Computed values

The point defect W_i in GaN (charge +1, spin 1/2, about Cs symmetry, nucleus: Ga with 4 N at 1.93 to 1.96 Å, 4.01 Å from the atom with the most spin, mean of 2 alike) was studied in r2SCAN on HSE06 geometries (remark: the isotropic part lacks core polarization; in a test radical the isotropic part was over 25% off the all-electron value), where its ⁶⁹Ga isotropic hyperfine coupling equals -6.08 MHz and its b(⁶⁹Ga) (axial hf term, A∥ = a + 2b) equals 0.92 MHz.
Within r2SCAN on HSE06 geometries, Vac_O-Vac_O in monoclinic Ga2O3 (charge +1, spin 1/2, on the O site with 3 Ga at a mean 1.91 Å and the O site with 3 Ga at a mean 1.87 Å, about C1 symmetry, nucleus: Ga with 5 O at 1.91 to 2.04 Å, 3.34 Å from the atom with the most spin) (remark: this charge is never the stable one; the isotropic part lacks core polarization; in a test radical the isotropic part was over 25% off the all-electron value) is found to have a ⁶⁹Ga isotropic hyperfine coupling of 260 MHz and a b(⁶⁹Ga) (axial hf term, A∥ = a + 2b) of 13.7 MHz.